compound, symmetry, case, functional, DOS near E_F (about ±0.2 eV) [states/eV per atom]
Sn2Pb2Au, "Ccc2, #37", -, rev-vdW-DF2, 0.530
NbSi3C3Sn, Cm, on the lattice of GeSi3C3Sn, DFT-PBEsol, 0.398